Calculated properties

1. CuAgGa₂S₂Se₂ in P1, on the lattice of CuAgIn2S2Se2: DFT (PBEsol) (remark: doubtful: the gap is so narrow that the bands may be crossed or inverted) computed minimum direct energy gap 0.088 eV
2. MgLa₂SiO₆ in R3̄: LDA+U bulk modulus B 192 GPa
3. LaPd₂Ga in R3̄m: HSE06 hybrid DFT elastic-constant Debye temperature TD 231.1 K
4. ordered CdS₀.₄Se₀.₆ in Imm2: HSE06 hybrid DFT computed energy gap 1.68 eV